DFT results

the aqueous equilibrium [Ge(C2H3O2)(OH)3(H2O)] ⇌ [Ge(C2H3O2)(OH)4]⁻ + H⁺, ligand, in any protonation state: acetate by PBE0-D3(BJ)/SMD//B3LYP-D4 with 12 explicit outer waters (remark: the same calculation in ωB97M-V/SMD missed its lab check; the method's mean absolute error on like measurements is 2.2 log units) -> pK_a at 25 °C 3.4
low-density amorphous InGaZnO4 (5.53 g/cm³), Ga atom (bonded to 4 O; 3.44 Å from the defect) at an O vacancy (charge 0; the missing O was bonded to 3 In and 1 Ga; nearest metals In at 1.5 Å, Ga at 1.8 Å, In at 2.6 Å, In at 2.7 Å and Ga at 3.2 Å) by LAK on r2SCAN geometries (remark: such values missed their lab check; a learned potential made the glass; includes a lasting rearrangement of the glass) -> NQCC C_Q for Ga-71 -15.2 MHz
solid C9H27PSi3 (SMILES C[Si](C)(C)P([Si](C)(C)C)[Si](C)(C)C), molecular crystal, space group P21/c, 4 formula units per primitive cell by rev-vdW-DF2 (remark: this method missed its lab check on differences between like compounds; this functional's sublimation energies depend on the pseudopotentials) -> electronic sublimation energy (no vibrational corrections) 96.2 kJ mol⁻¹, subl. enthalpy (298 K) 92.6 kJ mol⁻¹, energy required to separate the crystal into isolated molecules frozen at their crystal geometry 98.2 kJ mol⁻¹, ΔE_intra (crystal conformation → relaxed gas-phase conformation) -2.0 kJ mol⁻¹
V_O with 2 added H near the a-Al2O3/a-SiO2 interface, at a depth of 0.6 Å in amorphous Al2O3 from interface 1 by HISS (remark: one site in one model; the passivant doesn't stay bonded at the defect; includes a wider rearrangement of the stack; an unsure charge correction; its depth differs with its charge; the same calculation in HSE06 missed its lab check) -> trap energy ET − EV for the +4/+2 transition, with respect to the a-Al2O3 valence band 2.33 eV
BN (boron nitride) (space group F-43m, cubic), B-site Ni (Ni_B) by r2SCAN meta-GGA -> d_min(Ni–N), q = 0 1.78 angstrom, Ni displacement from the ideal lattice site, charge state 0 0.01 angstrom, d_min(Ni–N), q = -1 1.79 angstrom, Ni displacement from the ideal lattice site, charge state -1 0.09 angstrom, d_min(Ni–N), q = -2 1.81 angstrom, Ni displacement from the ideal lattice site, charge state -2 0.01 angstrom
gaseous W(CO)4, name: tetracarbonyltungsten by ωB97M-V//ωB97X-D3(BJ) -> W 5d component of the MO emptied upon vertical ionization 65 %, O 2p component of the MO emptied upon vertical ionization 22 %, C 2p component of the MO emptied upon vertical ionization 11 %, r_rms of the orbital vacated on vertical ionisation 1.8 angstrom
In-Ga-Zn oxide (amorphous, 4:2:3 metal atomic ratio), In atom (bonded to 5 O; to 4 O without the defect; 3.15 Å from the defect) at interstitial H (charge -1; as H on metal; nearest metals In at 1.8 Å, In at 2.2 Å, Zn at 2.4 Å, In at 2.5 Å and In at 3.1 Å) by HSE06 on r2SCAN geometries (remark: such values missed their lab check, which had only other elements; a learned potential made the glass; usually not the lowest form at this charge) -> C_Q (e²qQ/h) of ¹¹⁵In -259 MHz
N2H4* → 2 NH2* on acac-precovered Rh(111) (1.9 acac/nm²), 1.57 nm² cell, acac: acetylacetonate by rev-vdW-DF2 (remark: not checked against measurements) -> energy of reaction with all species adsorbed separately -0.87 eV
splitting of chemisorbed WOF into adsorbed WO and a fluorine adatom on Si-terminated WSi2(112) with the tetragonal structure by optB88-vdW//rev-vdW-DF2 (remark: the same calculation in rev-vdW-DF2 missed its lab check) -> intrinsic activation energy of the surface step, from the adsorbed reactant 0.90 eV
clean W(110) surface, reaction [C5H7O2]* + Ta(NMe2)5 → NMe2* + [C5H7O2]Ta(NMe2)4* (Ta(NMe2)5 = pentakis(dimethylamido)tantalum) at a full inhibitor layer of acetylacetone (enol) (bound by Hacac → C5H7O2* + ½ H2; 2.7 per nm²), A = 1.48 nm² per cell by r2SCAN+rVV10 (remark: not checked against measurements; from a constrained structure, not a true saddle) -> transition-state level, with the zero of energy at the separated reactants 4.73 eV, barrier height measured from the adsorbed state 5.56 eV
gaseous Cu2C10H18O4, the dimer of Cu(O2CtBu), from the crystal with space group P-1, 10 formula units per primitive cell by rev-vdW-DF2 -> total dipole moment μ_tot 0.01 D
gaseous InH2(SiMe3), name: dihydrido(trimethylsilyl)indium by binary-encounter-Bethe (BEB) theory on Hartree-Fock orbitals with an ωB97M-V threshold (remark: not checked against measurements) -> ionization rate constant Kiz for Maxwellian electrons at Te = 2 eV 6e-16 m³/s, ionization rate constant Kiz for Maxwellian electrons at Te = 3 eV 4.2e-15 m³/s, ionization rate constant Kiz for Maxwellian electrons at Te = 5 eV 2.5e-14 m³/s, ionization rate constant Kiz for Maxwellian electrons at Te = 10 eV 1.2e-13 m³/s
LaIrIn2 (space group Cmcm, orthorhombic), r²SCAN geometry, a < c < b setting by LAK -> ballistic conductance per unit area across the (111) plane 0.404 ×10¹⁵ S/m²
decomposition of chemisorbed or physisorbed CNH2 to surface-bound CNH and H on Al/Rh-terminated RhAl(110) by optB88-vdW//rev-vdW-DF2 (remark: not checked against measurements) -> energy of reaction with all species adsorbed separately -0.13 eV
a single Cu adatom on Ru(0001) with a quarter monolayer of C by RPBE (remark: the same calculation in r2SCAN+rVV10 missed its lab check on metal adatoms; the added element's arrangement is assumed) -> atomic adsorption energy with respect to the isolated atom (negative means binding) -2.628 eV
first transition state in the aqueous cleavage of the Si-O bond of SiF3-OSi(OH)3 (a cluster model of SiO2) by two HF, 3 further explicit waters, etchant at 1 mol/L, its parts already together, associative path; at this point: Si-F forms and H transfer by ωB97M-V/SMD//B3LYP-D4 -> Wiberg bond order (WBO) of the silicon–oxygen bond to the leaving group 0.76, intrinsic atomic orbital (IAO) charge on the Si center 2.10 e, IAO partial charge of the leaving oxygen atom -1.02 e, Si-F Wiberg bond order (forming bond) 0.17
reaction vtms* → Si(CH3)2(CHCH2)* + CH3* on Cu(111), vtms: vinyltrimethylsilane, SiC5H12 by RPBE//rev-vdW-DF2 (remark: not checked against measurements) -> energy of reaction with all species adsorbed separately 0.72 eV
the second intermediate in the aqueous oxidation of the Ge-Ge bond of GeH(GeH3)(OH)-GeH3 (a cluster model of germanium) by peracetic acid, 3 further explicit waters, etchant at 1 mol/L, multistep oxidation; at this point: adduct by B3LYP-D4/C-PCM -> distance between the central Ge and the leaving Ge 2.438 angstrom
added nitrogen atom in amorphous Ta4N5, in one cell, at the highest saddle of the easiest endless path, with nearby atoms N 1.47, Ta 2.04, Ta 2.20, Ta 2.32, Ta 2.49 Å away by r2SCAN meta-GGA (remark: a learned potential made the glass; no mode is imaginary here, as the unstable one also moves the host) -> N vibrational frequency (frozen host, lowest of three modes) 312 cm^-1, N local vibrational mode (LVM) frequency (middle of three, fixed host) 420 cm^-1, wavenumber of the highest of three localised nitrogen modes in a rigid host 715 cm^-1
AlN, layered hexagonal, buckling suppressed by constraint, cation-site dopants Mg (12.5%) and Hf (12.5%), unstressed, disorder represented by a single Al36Mg6Hf6N48 quasirandom cell by r2SCAN+rVV10 -> average effective coordination number of N 4.5, d_mean(N), bond length 1.985 angstrom
wurtzite gallium mononitride, Ga-site Au (Au_Ga), spin magnetic moments of 3 and 2 μB in charge states +1 and 0, respectively by DD-r2SCAN (remark: such values missed their lab check) -> lattice relaxation energy in charge state +1, starting from the relaxed structure of charge state 0 0.47 eV, dimensionless Huang–Rhys coupling constant S for the defect relaxing in charge state +1 from its charge 0 geometry 19, energy of the effective phonon mode at charge +1, 1D configuration coordinate for the +1/0 transition 18 meV, lattice relaxation energy in charge state 0, starting from the relaxed structure of charge state +1 0.43 eV, dimensionless Huang–Rhys coupling constant S for the defect relaxing in charge state 0 from its charge +1 geometry 17, energy of the effective phonon mode at charge 0, 1D configuration coordinate for the +1/0 transition 18 meV
free-standing (100) slab of polar orthorhombic (Pca21) ZrO2 with 8 cation layers, polarization along c, fluorine substituted for oxygen 2:1 on both surfaces, 2 O replaced per surface per 26 Å² cell by one-shot HSE06 on r2SCAN+rVV10 orbitals and geometries (remark: this method missed its lab check; the k-mesh can miss a band edge) -> ionisation potential from the bulk valence band maximum averaged over the two faces 10.13 eV
Si dangling bond (backed by two O and one Si) with added F near the interface of SiO2 on Si(110), at a depth of 1.4 Å in amorphous SiO2 from interface 1 by r2SCAN meta-GGA (remark: one site in one model; shallow levels aren't counted; a lower structure may be missing) -> charge state stable for all Fermi levels in the Si band gap 0.00 e
chlorine-terminated Si(001)-2×1 surface, reaction H2(g) + Cl* → H* + HCl(g) (exchange with a surface group; the two bonds swap partners) at a surface Ge atom next to Ge, A = 2.36 nm² per surface cell by r2SCAN+rVV10 -> R(H-Ge) in the transition-state geometry, new bond 1.82 angstrom, R(H-Cl) in the transition-state geometry, new bond 1.83 angstrom, d(H–H) at the TS (bond cleaved) 0.86 angstrom, transition-state interatomic distance of the Ge–Cl bond broken in the reaction 2.84 angstrom, lower bound on ν‡ (imaginary mode, absolute value) 593 cm^-1